Simulation summary

Calculations on CrTaEuB$_{6}$ (Imm2) with r2SCAN meta-GGA yield a G of 164 GPa and a Young's modulus of 388 GPa.

Calculations on NiEuO$_{2}$ (P4/mmm) with r2SCAN meta-GGA yield a G of 81 GPa and a Young's modulus of 207 GPa.

Calculations on Ga$_{2}$NiCoNd$_{2}$ (Pmc2$_{1}$) with GGA-PBE yield a G of 34.9 GPa and a Young's modulus of 92 GPa.

With r2SCAN meta-GGA, we obtain for CuLa$_{2}$Br (R$\bar{3}$m) a G of 12 GPa and a Young's modulus of 31 GPa.

With r2SCAN meta-GGA, we obtain for InLu$_{2}$ (P6$_{3}$/mmc) a G of 36 GPa and a Young's modulus of 91 GPa.

With r2SCAN+rVV10, we obtain for neodymium dioxymonocyanamide (P$\bar{3}$m1) a G of 16 GPa and a Young's modulus of 47 GPa.

Calculations on BeNbB (P6$_{3}$/mmc) with GGA-PBE yield a G of 210.3 GPa and a Young's modulus of 482 GPa.

Calculations on ScCo2Ge (Fm-3m) with r2SCAN meta-GGA yield a G of 87.5 GPa and a Young's modulus of 219 GPa.

Calculations on BiPO4 (P21/m) with r2SCAN meta-GGA yield a G of 36.6 GPa and a Young's modulus of 92 GPa.

With GGA-PBE, we obtain for Heusler InCu$_{2}$La (spin-unpolarized) a G of 23 GPa and a Young's modulus of 64 GPa.

With r2SCAN+rVV10, we obtain for MnOHCl (P6$_{3}$mc) a G of 22 GPa and a Young's modulus of 58 GPa.

With r2SCAN meta-GGA, we obtain for BeAuCuPd$_{2}$ (P4/nmm) a G of 51 GPa and a Young's modulus of 140 GPa.